Al2O3 on cation-terminated In0.5Ga0.5As(001), O atom (bonded to 3 Al at 1.76 to 1.90 Å; 4.1 Å from the defect's centre; 2.8 Å into the amorphous Al2O3 from the interface) at an O vacancy (charge 0; 5.8 Å into the amorphous Al2O3 from the interface) in a stack
functional: HSE06 ΔSCF
remark: atoms' shifts narrowly missed their lab check; one small model of the interface; the alloy is an ordered stand-in
O 1s core-level shift (CLS) referenced to the same atom in the defect-free cell: 0.05 eV

clean Cu(111) surface, O atom (bonded to C, and to Cu of the surface) of intact adsorbed acetic acid, at a coverage of 1.14/nm²
functional: r2SCAN ΔSCF on r2SCAN+rVV10 geometries
remark: not checked against measurements
O 1s binding energy plus the adsorbate-free surface's work function minus the 1s binding energy of O bonded to C in gaseous AcOH: -1.13 eV
initial-state term of ΔEB(O 1s) relative to O attached to C in AcOH gas, after adding the work function Φ of the adsorbate-free surface: 1.83 eV
O 1s final-state shift (screening part only) vs. C-bonded O in AcOH(g), after adding the adsorbate-free surface work function: -2.96 eV

amorphous Si3N4 film surface with NH2 and NH site densities of 4.3 and 4.3 nm⁻², respectively, reaction RuO4 → RuO4* (in which the surface's Si-N bond parts) at a full inhibitor layer of pivalic acid (bound by tBuCOOH + NH2* → C5H9O2* + NH3; 3.4 per nm²), less one molecule per cell,, supercell area 1.16 nm², p_gas = 10 Pa
functional: transition-state theory on r2SCAN+rVV10
remark: not checked against measurements; from a constrained structure, not a true saddle; its edge-sharing tetrahedra may be unusually reactive; one patch of a glass that a learned potential made; the final products' energy is unknown; the slab has a lower form; with estimated vibrations
log10 of the site-normalized net reaction rate in s⁻¹ at 150 °C, with competing channels neglected: -69.5
log10 of the site-normalized net reaction rate in s⁻¹ at 250 °C, with competing channels neglected: -56.1
log10 of the site-normalized net reaction rate in s⁻¹ at 350 °C, with competing channels neglected: -46.9

NiCl2* on Ni/Si-terminated NiSi(111)
functional: optB88-vdW//rev-vdW-DF2
remark: the same calculation in rev-vdW-DF2 missed its lab check on binding energies
Gibbs adsorption energy within the harmonic approximation at 200 °C and 10 Pa: -2.72 eV
Gibbs adsorption energy within the harmonic approximation at 300 °C and 10 Pa: -2.46 eV
Gibbs adsorption energy within the harmonic approximation at 400 °C and 10 Pa: -2.20 eV

CHCHCH(a) → C2H2(a) + CH(a), RhAl(110), Al/Rh termination
functional: RPBE//rev-vdW-DF2
remark: the saddle has no imaginary mode on a rigid slab; the barrier may be too low, as DFT didn't follow the whole path
reaction barrier measured from the adsorbed reactant: 1.29 eV

substitutional In on the Sn site in freestanding SnO monolayer
functional: dielectric-dependent range-separated hybrid r2SCAN
remark: such values missed their lab check
E(+/0) - E_VBM: 1.41 eV
E_CBM - E(+/0): 4.21 eV
ε(+1/0) − E_vac: -5.65 eV
E(0/-) - E_VBM: 2.73 eV
E_CBM - E(0/-): 2.89 eV
ε(0/-1) − E_vac: -4.33 eV

the second intermediate in the aqueous cleavage of the Si-N bond of SiCl(OH)2-NHSiH3 (a cluster model of nitride with leftover Cl) by acid hydrolysis with H3O⁺, 3 further explicit waters, etchant at 1 mol/L, associative path; at this point: adduct
functional: ωB97M-V/SMD//B3LYP-D4
Wiberg bond index of the Si–N bond to the leaving group: 0.45
IAO charge on the central Si atom: 1.75 e
IAO charge on the leaving N: -0.93 e

gallium-doped wurtzite AlN (33.3% of cation sites), zero stress, one Al32Ga16N48 special quasirandom structure (SQS), single-domain
functional: DFT-HSE06
remark: not checked against measurements
elastic stiffness constant C11: 393 GPa
elastic stiffness constant C12: 138 GPa
elastic stiffness constant C13: 104 GPa
elastic stiffness constant C33: 397 GPa
elastic stiffness constant C44: 113 GPa

hydroxylated wurtzite ZnO(0001) surface with 5.6 OH per nm² in bridge sites, surface Zn atom (bonded to 3 O, and to S of the adsorbate; 1.1 Å below the adsorbate-free surface's top heavy atom) beside reacted EtSH (split into C2H5S (on Zn) and H (on O)), at a coverage of 0.92/nm²
functional: PBEsol ΔSCF on r2SCAN+rVV10 geometries
remark: its lab check passed, but had no case like this; the slab has an unscreened polarization field; the slab's own field lowers the top's lines by roughly 0.2 eV against the substrate's; its calibration, in a metal, may not carry over; other products may be lower
Zn 2p3/2 binding energy (referenced to the vacuum level of the adsorbate-free surface, calibrated to one measured line): 1024.44 eV

cubic aluminum arsenide, O at the As position, charge state -1, off-center O, free-carrier scattering neglected, defect concentration 1×10²⁰ cm⁻³
functional: r2SCAN + T-matrix and Boltzmann transport
remark: this method missed its lab check on dopants that give free carriers; the defect's scattering is probably a little low
mean phonon scattering rate at 0.5 THz due solely to defect-induced IFC changes: 0.058 ns⁻¹
mean phonon scattering rate at 1 THz due solely to defect-induced IFC changes: 1.1 ns⁻¹
mean phonon scattering rate at 1.5 THz due solely to defect-induced IFC changes: 8.1 ns⁻¹
mean phonon scattering rate at 2 THz due solely to defect-induced IFC changes: 41 ns⁻¹
mean phonon scattering rate at 3 THz due solely to defect-induced IFC changes: 79 ns⁻¹
mean phonon scattering rate at 4 THz due solely to defect-induced IFC changes: 110 ns⁻¹

the gas-phase silylation Ti(CH3)Cl3 + SiH4 → Ti(SiH3)Cl3 + CH4
functional: transition-state theory with Eckart tunneling on PBE0-D3(BJ)//ωB97X-D3(BJ)
remark: not checked against measurements
log10(k∞/cm³ molecule⁻¹ s⁻¹) at 100 °C: -27.3
log10(k∞/cm³ molecule⁻¹ s⁻¹) at 200 °C: -24.3
log10(k∞/cm³ molecule⁻¹ s⁻¹) at 300 °C: -22.3
log10(k∞/cm³ molecule⁻¹ s⁻¹) at 400 °C: -20.9

hydroxyl-covered monoclinic HfO2(-111) with OH densities of 2.3 nm⁻² (terminal) and 2.3 nm⁻² (bridging)
functional: HSE06 ΔSCF on r2SCAN+rVV10 geometries
remark: its lab check passed, but had no case like this; its calibration, in a metal, may not carry over
Hf 4f7/2 core-electron binding energy (CEBE) in the slab interior at ~5 Å depth, referred to vacuum and anchored to one measured line: 21.31 eV

[CrF2(OH)(H2O)3] in water, octahedral, S = 3/2
functional: B3LYP-D4/C-PCM with no outer waters
largest harmonic vibrational wave number ν̃: 3820 cm-1

the reaction H2O* + O* → 2 OH* on Ir(111)
functional: harmonic transition-state theory on rev-vdW-DF2
remark: this method missed its lab check on barriers
log10 of the forward reaction rate per site in s⁻¹ at unit coverages and 200 °C: 6.8
log10 of the forward reaction rate per site in s⁻¹ at unit coverages and 300 °C: 7.7
log10 of the forward reaction rate per site in s⁻¹ at unit coverages and 400 °C: 8.4

the gas-phase reaction Sc(SiMe3)3 → Sc(SiMe3)2 + SiMe3
functional: a collision-limit estimate on ωB97M(2)//PBE0-D3(BJ)
remark: not checked against measurements
upper-bound log10 k(p→∞) at 200 °C, with k in s⁻¹: -3.6
upper-bound log10 k(p→∞) at 300 °C, with k in s⁻¹: 0.6
upper-bound log10 k(p→∞) at 400 °C, with k in s⁻¹: 3.5

monoclinic gallium(III) oxide, Ta at the Ga position, Wyckoff letter i, multiplicity 4, bonded to 6 O, mean bond length 2.00 Å
functional: DD-RSH-CAM
remark: a lower state may be missing
zero-phonon transition energy for hole capture by the q = +1 defect: 4.82 eV
relaxation energy for hole capture in charge state +1: 1.15 eV
avg. phonon energy (h⁺ capture at q = +1): 77 meV
S (Huang–Rhys, lower bound) for h⁺ capture at q = +1: 14.9
classical energy barrier for hole capture by multiphonon emission at charge +1: 2.92 eV
peak photon energy emitted if hole capture by the +1 charge state is radiative: 3.66 eV